harmonic transition-state theory on rev-vdW-DF2 predicts that the conversion of adsorbed RuO(C2H5)F3 and adsorbed hydrogen into adsorbed RuOF3 and adsorbed C2H6 on Ru(0001) (remark: this method missed its lab check on barriers; only an estimate, as no saddle converged) has a log10 k_fwd (s⁻¹ per site, unit coverages) at 200 °C of -1.4, a log10 k_fwd (s⁻¹ per site, unit coverages) at 300 °C of 1.2, a log10 k_fwd (s⁻¹ per site, unit coverages) at 400 °C of 3.0 and a base-10 logarithm of the per-site reverse rate constant in s⁻¹ at 300 °C and unit coverages of 1.6.
harmonic transition-state theory on rev-vdW-DF2 predicts that the reaction AlBr* + H* → Al* + HBr* on Mo(321) (remark: this method missed its lab check on barriers; only an estimate, as no saddle converged) has a log10 k_fwd (s⁻¹ per site, unit coverages) at 200 °C of -11.4, a log10 k_fwd (s⁻¹ per site, unit coverages) at 300 °C of -7.0, a log10 k_fwd (s⁻¹ per site, unit coverages) at 400 °C of -3.9 and a base-10 logarithm of the per-site reverse rate constant in s⁻¹ at 300 °C and unit coverages of 12.7.
harmonic transition-state theory on rev-vdW-DF2 gives the reaction CHCHC* → CCHC* + H* on Rh(111) precovered with 4.0 N per nm² (1.01 nm² cell) (remark: this method missed its lab check on clean surfaces' barriers; the layer rearranges into a higher form than its reference, and a lower one may exist) a log10(k_f/s⁻¹) at 200 °C of 4.7, a log10(k_f/s⁻¹) at 300 °C of 6.2, a log10(k_f/s⁻¹) at 400 °C of 7.3 and a base-10 logarithm of the per-site reverse rate constant in s⁻¹ at 300 °C and unit coverages of 10.0.